{"formula": "amorphous SiO2 with 4.1 OH per nm²", "case": "reaction O-H* + Ru(EtCp)(NC4H4) → O-Ru(EtCp)* + pyrrole (Ru(EtCp)(NC4H4) = (ethylcyclopentadienyl)(pyrrolyl)ruthenium) at a full inhibitor layer of bis(dimethylamino)dimethylsilane (bound by SiMe2(NMe2)2 + H* → SiC4H12N* + C2H7N; 2.1 per nm²), less one molecule per cell,, 1.45 nm² cell, gas at 10 Pa", "xc": "transition-state theory on HSE06-D3(BJ)//r²SCAN+rVV10", "remark": "not checked against measurements; no saddle was found; one patch of a glass that a learned potential made; the products lie above the transition state; the reference layer relaxed to a lower form; the slab has a lower form; with estimated vibrations", "log10 of the net turnover frequency in s⁻¹ at 150 °C, neglecting competing reactions": -9.1, "log10 of the net turnover frequency in s⁻¹ at 250 °C, neglecting competing reactions": -6.6, "log10 of the net turnover frequency in s⁻¹ at 350 °C, neglecting competing reactions": -5.0}
{"formula": "amorphous Si₃N₄ with 4.3 NH₂ and 4.3 NH per 100 Å² of surface", "case": "reaction N-H* + Hf(OiPr)4 → N-Hf(OiPr)3* + iPrOH (Hf(OiPr)4 = tetraisopropoxohafnium), supercell area 2.33 nm², p_gas = 10 Pa", "xc": "transition-state theory on optB88-vdW//r²SCAN+rVV10", "remark": "r2SCAN+rVV10 missed its lab check on sticking probabilities; its edge-sharing tetrahedra may be unusually reactive; one patch of a glass that a learned potential made; the slab has a lower form", "log10 of the net turnover frequency in s⁻¹ at 150 °C, neglecting competing reactions": 3.1, "log10 of the net turnover frequency in s⁻¹ at 250 °C, neglecting competing reactions": 4.0, "log10 of the net turnover frequency in s⁻¹ at 350 °C, neglecting competing reactions": 3.8, "log10 of the net turnover frequency in s⁻¹ at 450 °C, neglecting competing reactions": 2.8}
{"formula": "clean (110) surface of tungsten", "case": "reaction MoO2(acac)2 → MoO(acac)2* + O* (MoO2(acac)2 = bis(acetylacetonato)dioxomolybdenum), supercell area 1.48 nm², p_gas = 10 Pa", "xc": "transition-state theory on optB88-vdW//r²SCAN+rVV10", "remark": "r2SCAN+rVV10 missed its lab check on sticking probabilities; a higher saddle may lie on the way; a structure isn't fully relaxed; other bonds change too; the adsorbed molecule has a nearly broken bond; the saddle may be that of another motion; with estimated vibrations", "log10 of the net turnover frequency in s⁻¹ at 150 °C, neglecting competing reactions": 4.2, "log10 of the net turnover frequency in s⁻¹ at 250 °C, neglecting competing reactions": 4.1, "log10 of the net turnover frequency in s⁻¹ at 350 °C, neglecting competing reactions": 4.1, "log10 of the net turnover frequency in s⁻¹ at 450 °C, neglecting competing reactions": 3.9}
{"formula": "clean (0001) surface of ruthenium", "case": "reaction [C2H5O]* + Hf(NEtMe)4 → NEtMe* + [C2H5O]Hf(NEtMe)3 (Hf(NEtMe)4 = tetrakis(ethylmethylamido)hafnium) at a full inhibitor layer of ethanol (bound by EtOH → C2H5O* + ½ H2; 5.7 per nm²), supercell area 1.57 nm², p_gas = 10 Pa", "xc": "transition-state theory on r²SCAN+rVV10", "remark": "not checked against measurements; an unconfirmed saddle; the separated products may be too high; with estimated vibrations", "log10 of the net turnover frequency in s⁻¹ at 150 °C, neglecting competing reactions": -23.4, "log10 of the net turnover frequency in s⁻¹ at 250 °C, neglecting competing reactions": -20.2, "log10 of the net turnover frequency in s⁻¹ at 350 °C, neglecting competing reactions": -18.1}
{"formula": "a-HfO₂ with an OH site density of 6.7 sites/nm²", "case": "reaction O-H* + Hf(NMe2)4 → O-Hf(NMe2)3* + HNMe2 (Hf(NMe2)4 = tetrakis(dimethylamido)hafnium) at a full inhibitor layer of aniline (bound by aniline + OH* → C6H6N* + H2O; 4.2 per nm²), supercell area 1.19 nm², p_gas = 10 Pa", "xc": "transition-state theory on r²SCAN+rVV10", "remark": "not checked against measurements; a surface atom is drawn up, over an unknown barrier; an unconfirmed saddle; one patch of a glass that a learned potential made; with estimated vibrations", "log10 of the net turnover frequency in s⁻¹ at 150 °C, neglecting competing reactions": -26.1, "log10 of the net turnover frequency in s⁻¹ at 250 °C, neglecting competing reactions": -22.2, "log10 of the net turnover frequency in s⁻¹ at 350 °C, neglecting competing reactions": -19.4}
{"formula": "amorphous Al2O3 with 7.2 OH per nm²", "case": "reaction Mo(C6H6)2 → Mo(C6H6)* + C6H6 at a full inhibitor layer of aniline (bound by aniline + OH* → C6H6N* + H2O; 4.5 per nm²), 1.11 nm² cell, gas at 10 Pa", "xc": "transition-state theory on optB88-vdW//r²SCAN+rVV10", "remark": "not checked against measurements; a structure isn't fully relaxed; a surface atom is drawn up, over an unknown barrier; from a constrained structure, not a true saddle; one patch of a glass that a learned potential made; the final products' energy is unknown; the slab has a lower form; with estimated vibrations", "log10 of the net turnover frequency in s⁻¹ at 150 °C, neglecting competing reactions": -105.0, "log10 of the net turnover frequency in s⁻¹ at 250 °C, neglecting competing reactions": -84.7, "log10 of the net turnover frequency in s⁻¹ at 350 °C, neglecting competing reactions": -71.0}
{"formula": "bare TiN(100)", "case": "reaction [C6H4N3]* + MoCl5 → Cl* + [C6H4N3]MoCl4* at a full inhibitor layer of benzotriazole (bound by benzotriazole → C6H4N3* + ½ H2; 5.0 per nm²), 1.78 nm² cell, gas at 10 Pa", "xc": "transition-state theory on rev-vdW-DF2//r²SCAN+rVV10", "remark": "not checked against measurements; a structure isn't fully relaxed; from a constrained structure, not a true saddle; its electronic state is in doubt; the adsorbed precursor is ionized, so this holds only at about one per cell; the final products' energy is unknown; with estimated vibrations", "log10 of the net turnover frequency in s⁻¹ at 250 °C, neglecting competing reactions": -57.4, "log10 of the net turnover frequency in s⁻¹ at 400 °C, neglecting competing reactions": -45.1, "log10 of the net turnover frequency in s⁻¹ at 550 °C, neglecting competing reactions": -37.3}
{"formula": "clean (111) surface of copper", "case": "reaction Ta(NMe2)5 → Ta(NMe2)4* + NMe2* (Ta(NMe2)5 = pentakis(dimethylamido)tantalum) at a full inhibitor layer of butanethiol (bound by BuSH → C4H9S* + ½ H2; 6.1 per nm²), supercell area 1.48 nm², p_gas = 10 Pa", "xc": "transition-state theory on rev-vdW-DF2//r²SCAN+rVV10", "remark": "not checked against measurements; a higher saddle may lie on the way; a product has no bond to the surface, and might desorb; a surface atom is drawn up, over an unknown barrier; from a constrained structure, not a true saddle; the product can fall back, so it assumes a further step that takes 1 s; with estimated vibrations", "log10 of the net turnover frequency in s⁻¹ at 150 °C, neglecting competing reactions": -40.8, "log10 of the net turnover frequency in s⁻¹ at 250 °C, neglecting competing reactions": -35.9, "log10 of the net turnover frequency in s⁻¹ at 350 °C, neglecting competing reactions": -32.5}
{"formula": "amorphous Ta2O5 with 4.7 OH per nm²", "case": "reaction [C2H5O]* + Hf(NMe2)4 → NMe2* + [C2H5O]Hf(NMe2)3 (Hf(NMe2)4 = tetrakis(dimethylamido)hafnium) at a full inhibitor layer of ethanol (bound by EtOH + OH* → C2H5O* + H2O; 4.7 per nm²), 1.27 nm² cell, gas at 10 Pa", "xc": "transition-state theory on HSE06-D3(BJ)//r²SCAN+rVV10", "remark": "not checked against measurements; from a constrained structure, not a true saddle; in the adsorbed product the ligand only bridges to the surface; one patch of a glass that a learned potential made; the products lie above the transition state; the slab has a lower form; with estimated vibrations", "log10 of the net turnover frequency in s⁻¹ at 150 °C, neglecting competing reactions": -6.2, "log10 of the net turnover frequency in s⁻¹ at 250 °C, neglecting competing reactions": -6.3, "log10 of the net turnover frequency in s⁻¹ at 350 °C, neglecting competing reactions": -6.4}